Calculated properties

GGA-PBEsol predicts that tetragonal MoFeNi14 (P4/mmm, No. 123) has a density of states within about 0.4 eV of the Fermi level of 1.386 states/eV per atom, a spin polarisation near the Fermi level of -33.40 % and a largest spin moment on one atom of 2.889 μB.